DFT results

MACE-MPA-0+D3(BJ) (machine-learned potential) run on Cd2PSb3Sn2 (space group C2), biaxial ε_∥ = +2.4%, (001) plane finished: V/N = 32.1 Å³ per atom
r2SCAN run on AsHf2Mg2Sb (space group Cmcm), biaxial ε_∥ = +1%, (001) plane finished: distance from Mg to its farthest first-shell neighbor = 3.276 Å, lattice strain perpendicular to the (001) planes = -0.379 %